Computed values

4H-carborundum [P6$_3$mc], vacancy on the Si sublattice, quasi-cubic (k) Si site, total magnetic moment 3 μB for q = -1 and 2 μB for q = -2, metastable configuration for q = -1 by DFT-HSE06 (remark: from an extrapolated curve; such barriers missed their lab check, and real ones can be far lower) → classical electron trapping barrier from configuration-coordinate potential energy curves, defect charge -1 before capture 0.20 eV